Relaxed structures from a DFT study of As on Al's site at the Al core of the perfect 60° dislocation in AlAs (F-43m)

They can include metastable forms and reference structures, such as a clean host or a free molecule. Learned potentials proposed many of the starting structures, and made any amorphous part.

Carriers that the clean core traps (288 Al and 288 As atoms, charge -1, net moment 1 μB), relaxed in r2SCAN:
576
Lattice="18.933 -19.7561 -0.9002 22.6942 19.7561 0.4501 0 0 16.0645" pbc="T T T"
As 24.823 -0.432 -0.266
As 23.026 -3.705 -0.018
Al 18.332 -2.873 -0.029
Al 25.337 -2.864 -0.015
As 20.884 -6.991 0.146
Al 23.194 -6.169 0.118
As 16.091 -3.748 0.068
As 30.362 -3.423 0.139
As 20.66 -16.872 0.209
Al 23.035 -16.037 0.205
As 23.203 -13.567 0.229
Al 25.564 -12.771 0.239
As 25.621 -10.278 0.212
Al 20.939 -9.455 0.212
Al 27.965 -9.438 0.244
As 27.975 -6.917 0.173
Al 16.266 -6.192 0.219
Al 30.314 -5.987 0.23
Al 16.126 -16.057 0.27
As 16.286 -13.6 0.331
Al 18.589 -12.75 0.265
As 18.633 -10.291 0.265
Al 14.066 -9.493 0.392
As 14.009 -7.065 0.398
Al 11.624 -3.013 0.427
Al 32.91 -2.764 0.43
As 11.119 -0.632 0.354
As 11.779 -10.31 0.52
Al 9.46 -6.38 0.629
As 40.472 -0.435 0.594
Al 35.981 0.427 0.626
As 7.14 -7.065 0.74
As 33.602 -0.373 0.667
As 9.45 -3.995 0.757
As 36.515 2.851 0.787
Al 5.166 -2.839 0.89
Al 34.483 7.032 0.909
Al 1.216 0.449 1.046
Al 32.181 3.934 0.97
As 32.166 6.338 1.02
As 5.75 -0.425 1.083
Al 8.188 0.34 1.082
As 8.856 2.759 1.131
As 29.913 3.126 1.135
Al 29.845 10.276 1.121
Al 11.359 3.464 1.246
As 11.332 6.012 1.227
Al 27.587 7.071 1.22
As 13.674 9.457 1.235
As 27.542 9.499 1.226
As 25.329 6.184 1.317
Al 13.663 6.936 1.294
As 20.681 9.447 1.332
Al 16.021 10.279 1.303
Al 22.988 10.29 1.308
As 23.047 12.75 1.333
As 16.089 12.766 1.298
Al 18.449 13.571 1.344
Al 25.351 13.617 1.294
As 16.25 2.843 1.425
Al 25.473 3.736 1.387
As 18.411 6.151 1.368
Al 20.721 6.983 1.364
As 18.656 16.036 1.398
As 25.537 16.07 1.373
Al 21.032 16.886 1.411
As 14.414 -0.527 1.522
As 23.225 2.858 1.473
Al 18.561 3.684 1.457
Al 16.658 0.39 1.626
As 21.363 -0.438 1.716
As 28.268 -0.369 1.729
Al 23.631 0.419 1.709
As 19.52 -3.713 2.002
As 26.625 -3.654 2.036
Al 21.801 -2.877 1.962
Al 30.275 0.895 1.972
As 24.404 -6.976 2.14
Al 19.705 -6.169 2.147
Al 14.916 -2.916 2.056
Al 28.972 -2.761 2.084
Al 19.547 -16.036 2.226
Al 22.052 -12.741 2.239
As 22.107 -10.272 2.222
Al 24.438 -9.454 2.211
As 17.423 -7.014 2.227
Al 26.732 -6.133 2.161
As 17.216 -16.903 2.265
As 19.723 -13.575 2.265
As 29.124 -10.323 2.269
Al 17.489 -9.464 2.278
As 31.483 -6.89 2.266
Al 15.185 -12.748 2.354
As 15.203 -10.308 2.385
Al 12.861 -6.27 2.423
Al 33.867 -6.14 2.403
As 12.739 -3.851 2.416
As 34.04 -3.663 2.446
Al 36.475 -2.869 2.513
Al 10.628 -9.543 2.551
As 10.602 -7.138 2.612
As 37.045 -0.446 2.623
Al 39.411 0.42 2.618
Al 32.667 0.678 2.717
Al 6.051 -6.214 2.768
Al 8.447 -3.104 2.802
Al 35.504 3.773 2.819
As 6.133 -3.779 2.875
As 35.586 6.203 2.898
As 2.301 -0.406 3.047
As 33.216 3.051 2.954
As 9.015 -0.731 3.106
Al 4.679 0.444 3.085
As 5.242 2.875 3.111
Al 7.676 3.63 3.135
Al 31.029 7.092 3.057
As 30.995 9.504 3.108
Al 28.808 3.863 3.224
As 7.787 6.123 3.153
As 28.743 6.286 3.21
Al 10.161 6.905 3.217
Al 12.51 10.336 3.226
Al 26.407 10.327 3.237
As 12.664 2.732 3.285
As 14.884 6.131 3.323
Al 24.175 7.006 3.327
As 17.194 9.445 3.319
As 24.125 9.46 3.308
Al 19.524 10.27 3.339
As 19.593 12.738 3.35
As 26.438 12.764 3.286
Al 21.923 13.581 3.348
Al 13.132 0.266 3.431
As 26.617 2.896 3.398
Al 14.991 3.643 3.395
As 21.89 6.159 3.376
Al 17.216 6.967 3.363
As 22.133 16.041 3.409
Al 24.47 16.92 3.394
As 19.77 2.859 3.487
Al 22.054 3.701 3.466
As 17.881 -0.441 3.678
Al 20.152 0.411 3.683
Al 27.075 0.483 3.715
As 24.836 -0.432 3.755
As 23.027 -3.705 3.998
Al 18.33 -2.874 3.987
Al 25.338 -2.865 4.006
Al 23.193 -6.169 4.135
As 16.09 -3.749 4.084
As 20.668 -16.871 4.225
Al 23.039 -16.037 4.222
As 23.205 -13.567 4.246
As 25.621 -10.279 4.228
Al 20.939 -9.455 4.228
As 20.884 -6.992 4.162
As 27.974 -6.92 4.191
Al 16.265 -6.193 4.235
Al 30.313 -5.989 4.247
As 30.363 -3.431 4.157
Al 16.127 -16.058 4.288
As 16.287 -13.601 4.347
Al 18.59 -12.751 4.281
Al 25.565 -12.772 4.255
As 18.633 -10.292 4.281
Al 27.965 -9.439 4.261
Al 14.064 -9.496 4.408
As 14.008 -7.067 4.414
Al 11.625 -3.011 4.443
Al 32.909 -2.768 4.446
As 11.119 -0.631 4.371
As 11.777 -10.315 4.537
Al 9.46 -6.377 4.645
As 40.503 -0.441 4.611
Al 35.988 0.421 4.644
As 33.603 -0.38 4.678
As 7.14 -7.058 4.753
As 9.451 -3.992 4.772
As 36.515 2.848 4.806
Al 5.164 -2.839 4.906
Al 34.477 7.025 4.929
Al 32.163 3.908 5.006
As 32.162 6.319 5.042
As 5.744 -0.424 5.099
Al 8.184 0.341 5.098
Al 1.233 0.448 5.063
As 8.854 2.759 5.147
Al 29.842 10.285 5.133
As 29.929 3.044 5.217
As 11.331 6.012 5.243
Al 27.573 7.098 5.21
As 27.535 9.52 5.226
Al 11.358 3.463 5.262
As 25.327 6.18 5.327
Al 13.663 6.935 5.311
As 20.682 9.448 5.348
As 13.673 9.456 5.253
Al 16.023 10.273 5.32
Al 22.99 10.291 5.323
As 16.093 12.757 5.316
As 23.046 12.752 5.349
Al 25.351 13.615 5.31
As 16.251 2.844 5.441
Al 25.474 3.727 5.409
As 18.412 6.153 5.384
Al 20.723 6.984 5.38
Al 18.451 13.566 5.361
As 18.663 16.029 5.415
As 25.535 16.069 5.389
Al 21.038 16.884 5.427
As 14.415 -0.526 5.539
As 23.221 2.859 5.485
Al 18.562 3.686 5.473
Al 16.659 0.391 5.643
As 21.354 -0.44 5.725
As 28.283 -0.384 5.75
Al 23.619 0.418 5.717
As 19.518 -3.715 6.017
Al 21.799 -2.878 5.977
As 26.621 -3.66 6.054
Al 14.917 -2.914 6.072
Al 28.967 -2.757 6.097
Al 19.552 -16.035 6.242
As 22.107 -10.274 6.238
Al 24.437 -9.455 6.227
As 17.423 -7.015 6.243
As 24.402 -6.979 6.157
Al 19.704 -6.17 6.163
Al 26.729 -6.135 6.178
As 17.224 -16.903 6.279
As 19.725 -13.575 6.281
Al 22.053 -12.742 6.255
As 29.125 -10.323 6.286
Al 17.488 -9.465 6.294
As 31.483 -6.888 6.284
Al 15.184 -12.75 6.37
As 15.203 -10.309 6.401
Al 12.863 -6.266 6.439
Al 33.87 -6.145 6.418
As 12.74 -3.848 6.432
Al 30.199 0.907 6.425
As 34.05 -3.672 6.454
Al 36.482 -2.869 6.527
Al 10.63 -9.535 6.565
As 10.604 -7.131 6.627
As 37.084 -0.454 6.621
Al 39.434 0.418 6.626
Al 32.712 0.646 6.748
Al 6.051 -6.214 6.785
Al 8.447 -3.104 6.818
Al 35.501 3.765 6.84
As 6.133 -3.779 6.891
As 35.587 6.198 6.915
As 33.213 3.039 6.984
As 9.014 -0.731 7.122
As 2.3 -0.406 7.073
Al 4.679 0.444 7.106
As 5.243 2.875 7.129
Al 31.018 7.112 7.062
As 30.995 9.522 7.119
Al 7.676 3.63 7.153
Al 28.778 3.961 7.18
As 7.788 6.123 7.17
As 28.714 6.366 7.206
Al 10.161 6.906 7.234
Al 12.509 10.337 7.243
As 12.664 2.732 7.301
As 14.885 6.131 7.34
Al 24.179 7.007 7.339
As 17.194 9.445 7.338
As 24.126 9.461 7.323
Al 26.411 10.321 7.256
As 26.44 12.76 7.303
Al 13.132 0.267 7.447
As 26.628 2.884 7.404
Al 14.992 3.643 7.411
As 21.893 6.159 7.392
Al 17.217 6.967 7.381
Al 19.525 10.27 7.356
As 19.593 12.738 7.37
Al 21.923 13.582 7.367
As 22.131 16.042 7.43
Al 24.469 16.921 7.412
As 19.77 2.86 7.503
Al 22.054 3.7 7.48
As 17.885 -0.44 7.696
Al 20.157 0.412 7.7
Al 27.048 0.441 7.706
As 24.798 -0.433 7.761
As 23.022 -3.708 8.013
Al 18.332 -2.873 8.003
Al 25.33 -2.859 8.016
As 16.091 -3.746 8.1
As 20.665 -16.872 8.244
Al 23.038 -16.037 8.24
As 25.622 -10.277 8.244
Al 20.939 -9.455 8.245
As 20.882 -6.993 8.179
As 27.977 -6.915 8.207
Al 23.191 -6.17 8.15
As 30.372 -3.413 8.169
Al 16.135 -16.056 8.302
As 23.204 -13.567 8.263
Al 18.591 -12.75 8.297
Al 25.565 -12.771 8.272
As 18.633 -10.291 8.297
Al 27.966 -9.435 8.277
Al 16.267 -6.19 8.251
Al 30.315 -5.977 8.264
As 16.29 -13.6 8.363
Al 14.069 -9.489 8.424
As 14.01 -7.061 8.43
As 11.119 -0.63 8.386
Al 11.625 -3.01 8.459
Al 32.937 -2.764 8.454
As 11.783 -10.3 8.551
As 40.484 -0.436 8.643
Al 36.052 0.411 8.648
Al 9.461 -6.376 8.661
As 33.723 -0.41 8.675
As 7.14 -7.058 8.771
As 9.451 -3.992 8.789
As 36.532 2.845 8.819
Al 5.165 -2.84 8.923
Al 34.484 7.043 8.939
Al 32.154 3.965 9.007
As 32.166 6.366 9.047
As 5.747 -0.425 9.117
Al 8.187 0.341 9.114
Al 1.223 0.448 9.088
As 8.855 2.759 9.164
As 29.871 3.244 9.192
Al 27.575 7.098 9.244
Al 29.843 10.285 9.151
Al 30.326 0.863 9.282
Al 11.359 3.464 9.278
As 11.332 6.012 9.26
As 25.327 6.184 9.343
Al 13.664 6.936 9.328
As 13.674 9.456 9.27
As 27.536 9.52 9.255
Al 16.022 10.276 9.339
Al 22.991 10.29 9.339
As 16.09 12.762 9.338
Al 25.352 13.614 9.326
Al 25.473 3.732 9.396
As 18.413 6.152 9.401
Al 20.724 6.983 9.395
As 20.683 9.447 9.364
As 23.047 12.75 9.365
Al 18.449 13.569 9.381
As 18.657 16.033 9.439
As 25.536 16.068 9.406
Al 21.032 16.886 9.448
As 16.251 2.844 9.457
As 23.222 2.86 9.501
Al 18.562 3.685 9.489
As 14.415 -0.526 9.555
As 21.357 -0.438 9.749
Al 16.659 0.391 9.659
Al 23.623 0.42 9.737
As 28.27 -0.341 9.75
As 19.519 -3.714 10.034
Al 21.799 -2.876 9.992
As 26.623 -3.648 10.063
Al 14.917 -2.914 10.089
Al 28.958 -2.72 10.091
Al 24.437 -9.453 10.243
As 24.404 -6.975 10.172
Al 19.704 -6.169 10.179
Al 26.731 -6.126 10.191
As 17.219 -16.903 10.299
Al 19.549 -16.036 10.26
As 19.724 -13.575 10.298
Al 22.052 -12.741 10.271
As 22.107 -10.272 10.254
As 29.125 -10.322 10.302
Al 17.488 -9.465 10.31
As 17.423 -7.014 10.259
As 31.482 -6.886 10.299
Al 15.182 -12.75 10.383
As 15.203 -10.309 10.416
Al 33.865 -6.136 10.441
As 12.739 -3.848 10.449
Al 12.863 -6.266 10.455
As 34.033 -3.659 10.49
Al 36.467 -2.866 10.55
Al 10.629 -9.536 10.581
As 10.604 -7.132 10.644
Al 32.546 0.675 10.568
As 37.045 -0.447 10.681
Al 39.41 0.419 10.666
Al 6.052 -6.213 10.802
Al 8.447 -3.104 10.834
Al 35.485 3.765 10.835
As 6.134 -3.779 10.908
As 35.584 6.197 10.923
As 33.2 3.028 10.956
As 9.015 -0.731 11.138
As 2.301 -0.408 11.09
Al 4.68 0.443 11.122
As 5.243 2.874 11.146
Al 31.02 7.108 11.082
As 30.995 9.518 11.14
Al 7.676 3.63 11.169
Al 28.761 3.93 11.222
As 7.788 6.123 11.186
As 28.721 6.343 11.245
Al 10.162 6.906 11.249
As 12.665 2.732 11.318
As 24.127 9.46 11.34
Al 12.509 10.339 11.259
Al 26.409 10.327 11.276
As 26.439 12.764 11.322
As 26.598 2.916 11.427
Al 14.992 3.643 11.428
As 14.885 6.131 11.356
As 21.891 6.16 11.409
Al 17.218 6.967 11.397
Al 24.177 7.007 11.355
As 17.195 9.445 11.355
Al 19.526 10.27 11.372
As 19.595 12.737 11.386
Al 21.924 13.58 11.383
As 22.133 16.04 11.446
Al 24.47 16.918 11.429
Al 13.133 0.267 11.464
As 19.77 2.86 11.52
Al 22.054 3.702 11.494
As 17.883 -0.441 11.713
Al 20.154 0.412 11.718
Al 27.08 0.509 11.703
As 24.842 -0.42 11.78
As 23.028 -3.701 12.029
Al 18.331 -2.873 12.02
Al 25.338 -2.854 12.027
As 16.09 -3.748 12.117
As 20.885 -6.99 12.195
As 27.972 -6.918 12.221
Al 23.194 -6.165 12.165
As 30.347 -3.42 12.176
As 20.665 -16.872 12.26
Al 16.119 -16.059 12.314
Al 23.038 -16.037 12.256
As 23.204 -13.567 12.279
Al 18.587 -12.751 12.312
Al 25.564 -12.771 12.288
As 18.633 -10.291 12.313
As 25.621 -10.278 12.26
Al 20.939 -9.454 12.26
Al 27.964 -9.437 12.292
Al 16.266 -6.192 12.267
Al 30.308 -5.98 12.276
As 16.283 -13.601 12.378
Al 14.067 -9.493 12.439
As 14.009 -7.064 12.446
As 11.12 -0.63 12.403
Al 11.625 -3.01 12.476
Al 32.88 -2.739 12.473
As 11.78 -10.31 12.567
As 33.469 -0.316 12.639
Al 9.461 -6.377 12.678
As 40.49 -0.441 12.66
Al 35.901 0.438 12.655
As 7.141 -7.058 12.788
As 9.451 -3.992 12.805
As 36.504 2.851 12.826
Al 5.166 -2.841 12.94
Al 32.183 3.929 12.997
Al 34.483 7.032 12.952
As 5.747 -0.426 13.133
Al 8.187 0.34 13.131
Al 1.226 0.448 13.103
As 32.168 6.335 13.061
As 8.855 2.759 13.18
As 29.914 3.142 13.188
Al 29.843 10.285 13.169
Al 11.359 3.464 13.295
As 11.331 6.012 13.275
Al 13.663 6.936 13.343
Al 27.573 7.104 13.261
As 13.674 9.457 13.285
As 27.536 9.524 13.274
Al 25.353 13.612 13.346
Al 25.459 3.742 13.43
As 18.413 6.152 13.418
As 25.325 6.191 13.365
Al 20.724 6.983 13.413
As 20.684 9.447 13.381
Al 16.022 10.276 13.354
Al 22.992 10.289 13.356
As 23.048 12.749 13.382
As 16.091 12.761 13.352
Al 18.451 13.568 13.396
As 25.537 16.067 13.423
As 16.252 2.844 13.474
As 23.215 2.86 13.52
Al 18.563 3.685 13.506
As 18.658 16.031 13.452
Al 21.033 16.883 13.462
As 14.415 -0.526 13.572
Al 16.659 0.391 13.677
Al 23.63 0.421 13.745
As 21.363 -0.437 13.762
As 28.262 -0.363 13.774
As 19.52 -3.713 14.05
Al 21.801 -2.876 14.008
As 26.624 -3.65 14.081
Al 14.917 -2.915 14.105
Al 28.97 -2.755 14.126
Al 30.237 0.934 14.08
As 24.404 -6.975 14.188
Al 19.705 -6.169 14.195
Al 26.732 -6.13 14.208
As 17.209 -16.903 14.31
Al 19.542 -16.036 14.273
As 19.721 -13.575 14.313
Al 22.05 -12.741 14.287
As 22.107 -10.272 14.27
As 29.125 -10.321 14.317
Al 17.489 -9.464 14.326
Al 24.437 -9.453 14.259
As 17.424 -7.013 14.275
As 31.482 -6.883 14.311
Al 15.185 -12.747 14.401
As 15.203 -10.307 14.433
Al 33.865 -6.127 14.448
Al 12.863 -6.269 14.471
As 12.739 -3.85 14.465
As 34.031 -3.644 14.483
Al 10.63 -9.54 14.597
Al 36.466 -2.863 14.558
As 37.001 -0.434 14.649
As 10.604 -7.136 14.66
Al 39.385 0.422 14.657
Al 6.052 -6.216 14.82
Al 32.651 0.688 14.774
As 6.134 -3.781 14.925
Al 8.447 -3.106 14.851
Al 35.508 3.776 14.86
As 35.587 6.205 14.943
As 33.219 3.058 14.988
As 2.302 -0.407 15.105
Al 4.681 0.444 15.138
Al 31.031 7.099 15.094
As 9.015 -0.733 15.154
As 5.243 2.875 15.161
Al 7.677 3.631 15.185
Al 28.779 3.924 15.214
As 7.788 6.124 15.202
As 28.732 6.332 15.25
As 30.997 9.51 15.154
As 12.664 2.732 15.333
Al 10.162 6.907 15.265
Al 12.51 10.34 15.274
Al 26.411 10.32 15.299
As 26.44 12.758 15.341
As 26.611 2.909 15.44
Al 14.992 3.643 15.443
As 14.884 6.13 15.372
As 21.892 6.159 15.427
Al 17.217 6.967 15.413
Al 24.177 7.009 15.377
As 17.195 9.444 15.37
As 24.126 9.461 15.36
Al 19.525 10.27 15.388
As 19.594 12.736 15.401
Al 21.924 13.58 15.398
Al 24.469 16.92 15.443
Al 13.131 0.265 15.48
As 19.77 2.859 15.538
Al 22.053 3.701 15.516
As 22.133 16.039 15.461
As 17.887 -0.44 15.729
Al 20.159 0.411 15.734
Al 27.051 0.491 15.741
